| formula | system | theory | remark | result |
|---|---|---|---|---|
| one Br atom on free-standing graphene with a divacancy | - | rev-vdW-DF2 on r2SCAN+rVV10 geometries | r2SCAN+rVV10 missed the one such barrier measured; bonds of the sheet break open; the atom probably desorbs more easily than it passes; partly strain, at r2SCAN+rVV10's lattice constant | activation barrier for migration from the landing site through the 2D layer 2.29 eV |
| beta-Ga2O3 | defect pair of H at an interstitial site and substitutional Fe on the Ga site, minimum-energy configuration at every charge state | HSE06 | the supercell may bias an open shell's anisotropy; not checked against measurements | algebraically smallest eigenvalue of Pij, the elastic dipole tensor, in the 0 charge state (positive if the crystal expands) 3.1 eV; median of the three elastic dipole tensor eigenvalues for the defect with charge 0 (positive when the crystal tends to expand) 8.5 eV; largest principal value of the elastic dipole tensor in charge state 0 (positive for lattice expansion) 9.2 eV |